First-principles data

gaseous ReO2⁻, triplet, anion of: rhenium dioxide | ωB97M-V//ωB97X-D3(BJ) (remark: the singlet is spin-contaminated, so the true gap is probably about twice this) | ΔE(triplet → singlet) excluding zero-point energy: 0.33 eV
monoclinic P21/c phase of ZrO$_{2}$ with 6.25 cat.% Si and an uncompensated O-vacancy site fraction of 1.56%, stress-free, one quasi-random Zr30Si2O63 cell | LDA (remark: not checked against measurements) | total energy relative to the ferroelectric orthorhombic phase (Pca21): -33.4 meV per formula unit
GaN, lithium-on-gallium substitution (Li$_{Ga}$), charge +1, spin 3/2, about Cs symmetry, nucleus: Ga with 4 N at 1.93 to 1.95 Å, 1.95 Å from the atom with the most spin, mean of 2 alike | DD-PBE0 on HSE06 geometries (remark: a lower, rearranged state exists; the ground state is unsure) | ⁶⁹Ga quadrupole coupling constant: 13.7 MHz | N↑ − N↓ in the atom's Voronoi cell: -0.004 electrons
gaseous MoCpH(CO)3, name: tricarbonyl(cyclopentadienyl)hydridomolybdenum | ωB97M-V without VV10//ωB97X-D3(BJ) | μ: 3.72 D
equilibrium [AsO$_{2}$(HO$_{2}$)$_{2}$]⁻(aq) + H$_{2}$O ⇌ [AsO$_{2}$(HO$_{2}$)$_{2}$(OH)]²⁻(aq) + H⁺(aq), ligand, in any protonation state: peroxide | LC-ωPBE-D3(BJ)/SMD//B3LYP-D4 with no outer waters and a literature proton hydration energy (remark: the same calculation in ωB97M-V/SMD missed its lab check; the method's mean absolute error on like measurements is 4.1 log units) | dissociation constant (pKa, 25 °C): 14.4
a-InGaZnO (In:Ga:Zn = 1:3:6), Zn atom (bonded to 4 O; 2.59 Å from the defect) at interstitial H (charge -1; as a hydroxyl; nearest metals Ga at 2.3 Å, Zn at 2.4 Å, Zn at 2.5 Å, Zn at 2.6 Å and Zn at 2.6 Å) | LAK on r2SCAN geometries (remark: such values missed their lab check; a learned potential made the glass; metals trap two of the electrons, and in HSE06 such forms are almost never as stable as charge +1; includes a lasting rearrangement of the glass) | zinc-67 quadrupolar coupling C_Q: 21.4 MHz
CH on the mixed aluminum/nickel-terminated NiAl (110) surface | r2SCAN+rVV10//rev-vdW-DF2 (remark: the same calculation in rev-vdW-DF2 missed its lab check) | ΔE$_{f}$ [CH$_{4}$(g)/H$_{2}$(g) reference]: 1.49 eV
aminated (001) surface of monoclinic HfO$_{2}$, with 3.8 bridging NH$_{2}$ and 3.8 bridging OH per nm², etch step *Hf + *NH2 + HCl(g) → *Hf-Cl + NH3(g) (HCl turning NH2 into NH3), 1.06 nm² cell | r2SCAN+rVV10 (remark: not checked against measurements; a better way to the gas may need less; no saddle was found; the barrier from the intact adsorbed state is unknown; the surface is metastable, as it has a lower form) | overall activation energy with desorption included, taken as the largest climb from any state to a later one: 1.24 eV